melt-quenched amorphous Ge43Se33Si24
functional: r2SCAN+rVV10
remark: a learned potential made the glass; this method failed its lab check; its conductivities tend to be low
Allen–Feldman thermal conductivity κAF at T = 100 K: 0.214 W/(m·K)
Allen–Feldman thermal conductivity κAF at T = 150 K: 0.235 W/(m·K)
Allen–Feldman thermal conductivity κAF at T = 200 K: 0.244 W/(m·K)
Allen–Feldman thermal conductivity κAF at T = 250 K: 0.249 W/(m·K)
Allen–Feldman thermal conductivity κAF at T = 400 K: 0.255 W/(m·K)
Allen–Feldman thermal conductivity κAF at T = 500 K: 0.256 W/(m·K)

melt-quenched amorphous Al2O3-SiO2 (48.5 mol% SiO2, balance Al2O3)
functional: r2SCAN+rVV10
remark: a learned potential made the glass; this method failed its lab check; its conductivities tend to be low
Allen–Feldman thermal conductivity κAF at T = 100 K: 0.495 W/(m·K)
Allen–Feldman thermal conductivity κAF at T = 150 K: 0.753 W/(m·K)
Allen–Feldman thermal conductivity κAF at T = 200 K: 0.948 W/(m·K)
Allen–Feldman thermal conductivity κAF at T = 250 K: 1.09 W/(m·K)
Allen–Feldman thermal conductivity κAF at T = 400 K: 1.34 W/(m·K)
Allen–Feldman thermal conductivity κAF at T = 500 K: 1.42 W/(m·K)